Calculated properties

formula  case  theory  remark  contact hyperfine parameter for O-17 [MHz]  oxygen-17 principal hyperfine parameter A of smallest magnitude [MHz]  ¹⁷O HFC tensor principal value of intermediate magnitude [MHz]  oxygen-17 principal hyperfine parameter A of largest magnitude [MHz]
amorphous InGaZnO4 of low density (5.24 g/cm³)  O atom (neighbours Ga at 1.84 Å (which has 4 O), Zn at 1.86 Å (3 O), In at 2.17 Å (4 O); 2.33 Å from the defect) at an O vacancy (charge +1; the missing O was bonded to 1 In and 3 Zn; nearest metals In at 1.9 Å, Zn at 2.3 Å, Zn at 2.3 Å, Zn at 2.5 Å and Ga at 3.8 Å)  HSE06 on r²SCAN geometries  not checked against measurements; a learned potential made the glass; this form is never the stable one in HSE06  -86.0  -76.0  -76.0  -105